According to a mean-field microkinetic model on RPBE//rev-vdW-DF2 (worse than guessing on published processes), thermal ALD of CuAl2 on Al/Cu-terminated θ-CuAl2(101) from Cu(hfac)(cod), then AlI3, then H2 (doses: 10 Pa for 2 s then 100 Pa for 10 s then 100 Pa for 10 s, with 5 s purges, cod: 1,5-cyclooctadiene, hfac: hexafluoroacetylacetonate) (remark: this model missed its lab check; the precursor already loosens a ligand as it lands; the model has no sink for the precursor's carbon, so any that stays limits growth; saturation is unsure, as dense layers rebuild the surface; no growth of CuAl2, with solid C favoured; that may be false, as this functional puts deposition too far uphill) has a net Al growth per cycle (100 °C) of 0.021 atoms/nm² and a net Cu growth per cycle (100 °C) of 0.023 atoms/nm².